Calculated properties

[r2SCAN+rVV10] Ba3In2O5Cl2 (I4/mmm): bulk modulus B = 80 GPa
[r2SCAN+rVV10] LiZnBeAlSe4 (Pc): computed VBM–CBM gap = 3.21 eV
[DFT-HSE06] Ca8Ga12O25(O2) (R3m): net spin moment = 0.00 μ_B/atom
[DFT-r2SCAN] NaSr3SiS3 (P-42m): crystal density = 3.16 g cm⁻³, energy relative to competing phases = 53 meV atom⁻¹, cohesive energy of the solid = 4.31 eV per atom